At the transition-state theory on rev-vdW-DF2//r2SCAN+rVV10 level, the reaction [C2H6N]* + MoO2Cl2 → Cl* + [C2H6N]MoO2Cl at a full inhibitor layer of (dimethylamino)trimethylsilane (bound by SiMe3(NMe2) → SiC3H9* + C2H6N*; 0.7 per nm²) on dried amorphous SiO2, with strained, exposed Si and 1.4 free OH per nm² (1.45 nm² cell, gas at 10 Pa) (remark: not checked against measurements; one patch of a glass that a learned potential made; the slab has a lower form; with estimated vibrations) shows a log10 of the net rate per site in s⁻¹, ignoring competing reactions (250 °C) of -13.7, a log10 of the net rate per site in s⁻¹, ignoring competing reactions (400 °C) of -10.7 and a log10 of the net rate per site in s⁻¹, ignoring competing reactions (550 °C) of -8.8.